Computed values

Within LDA on r2SCAN+rVV10 geometries, a free-standing (111) film of 4 cation layers cut from monoclinic (P21/c) ZrO2 (bare) (remark: not checked against measurements) is found to have a surface formation energy (mean of both faces) of 1.5 J m-2, an excess energy over the monoclinic bulk crystal (space group P21/c) of 587.9 meV per cation and a magnitude of the vacuum-level offset between the two faces of 0.00 eV.
Within r2SCAN+rVV10, an unsupported 6-cation-layer HfO2 (010) slab cleaved from the antipolar Pbca phase (indexed on a 10.0 × 5.2 × 5.0 Å cell, at -1.5% biaxial strain, bare) (remark: not checked against measurements) is found to have a surface formation energy (mean of both faces, relative to the equally strained crystal) of 2.3 J m-2, a total energy minus that of the strain-free bulk P21/c structure of 629.5 meV per cation, an energy of the equally strained parent crystal relative to the unstrained bulk monoclinic (P21/c) phase of 44.0 meV per cation and a magnitude of the vacuum-level offset between the two faces of 0.00 eV.
Within LDA on r2SCAN+rVV10 geometries, a free-standing (100) film of 8 cation layers cut from tetragonal (P42/nmc) Hf0.5Zr0.5O2 (indexed on a 3.6 × 3.6 × 5.2 Å cell, Hf and Zr in alternate planes, with 1 H2O taken up on each face per 37 Å² cell) (remark: the same calculation in r2SCAN+rVV10 missed its lab check; it may have no barrier to the lower form; only metastable) is found to have a surface formation energy (mean of both faces, relative to the crystal and free H2O at 0 K) of 0.7 J m-2.